Formula & Space group & Theory & Density [g/cm³] & Energy above competing phases [meV/atom] & Cohesive energy [eV/atom] & States at Fermi level [per eV per atom] \\
\hline
Ge1 Hf2 Ir1 Sc1 Si1 & Cmcm & DFT-r2SCAN & 10.54 & 78 & 6.31 & 0.54 \\